Computed values

Formula; Case; Method; Be–I interatomic distance (central atom to ligand) [Å]; θ_I-Be-I [°]
gaseous BeI2; name: beryllium diiodide; ωB97X-D3(BJ); 2.156; 180
gaseous BeI2⁻; doublet, anion of: beryllium diiodide; ωB97X-D3(BJ); 2.329; 118